Simulation summary

Crystal & Space group & measured & Method & Result \\
\hline
Zn$_2$SiAs$_5$ & I$\bar{4}$2m, no. 121 & - & DFT-r2SCAN & volumetric mass density 4.90 g/cc; energy relative to competing phases 109 meV per atom; cohesion energy 2.85 eV/atom; DOS at E$_F$ 0.24 per eV per atom \\
BaBeGe & P6$_3$/mmc, no. 194 & - & DFT-r2SCAN & volumetric mass density 4.86 g/cc; cohesion energy 3.59 eV/atom; DOS at E$_F$ 0.30 per eV per atom \\
Pr$_2$Fe$_2$O$_3$S$_2$ & I4/mmm, no. 139 & - & DFT-r2SCAN & volumetric mass density 5.83 g/cc; energy relative to competing phases 55 meV per atom \\
wurtzite BeTe & - & BeTe (F-43m): density 5.09 g/cm³, cohesive energy 661 kJ/mol (heats of formation) & DFT-r2SCAN & volumetric mass density 5.01 g/cc; energy relative to competing phases 6 meV per atom; cohesion energy 3.49 eV/atom \\
NaLaSn$_2$(P$_2$S$_6$)$_2$ & P1, no. 1 & - & DFT-r2SCAN & volumetric mass density 3.19 g/cc; energy relative to competing phases 0 meV per atom; cohesion energy 3.80 eV/atom \\
Mg$_3$Al$_4$C$_4$S & R$\bar{3}$m, no. 166 & - & DFT-r2SCAN & volumetric mass density 2.94 g/cc; energy relative to competing phases 25 meV per atom; cohesion energy 4.82 eV/atom \\
inverse spinel MgGa$_2$O$_4$ & Imma, no. 74 & MgGa2O4 (spinel, Fd-3m): density 5.298 g/cm³ (X-ray density) & DFT-r2SCAN & volumetric mass density 5.35 g/cc; cohesion energy 5.07 eV/atom \\
Ti$_6$SiC$_4$ & Cmcm, no. 63 & - & DFT-r2SCAN & volumetric mass density 4.65 g/cc; energy relative to competing phases 3 meV per atom; cohesion energy 6.69 eV/atom; DOS at E$_F$ 0.30 per eV per atom \\
WTe$_9$O$_{30}$ & R$\bar{3}$, no. 148 & - & DFT-r2SCAN & volumetric mass density 6.46 g/cc; energy relative to competing phases 5 meV per atom; cohesion energy 3.91 eV/atom \\
VMo$_3$N & P4/nmm, no. 129 & - & DFT-r2SCAN & volumetric mass density 8.89 g/cc; energy relative to competing phases 131 meV per atom; cohesion energy 5.68 eV/atom; DOS at E$_F$ 0.48 per eV per atom \\
ordered ZnGe$_{0.5}$Si$_{0.5}$As$_2$ & I$\bar{4}$, no. 82 & - & DFT-r2SCAN & volumetric mass density 5.01 g/cc; energy relative to competing phases 0 meV per atom; cohesion energy 3.13 eV/atom \\
FeNi$_2$ & I4$_1$/amd, no. 141 & FeNi2 (awaruite, Pm-3m): density 8.1 g/cm³ (natural mineral, specific gravity, minor Co, S and SiO2) & DFT-r2SCAN & volumetric mass density 8.78 g/cc; energy relative to competing phases 15 meV per atom; cohesion energy 4.75 eV/atom; DOS at E$_F$ 0.94 per eV per atom \\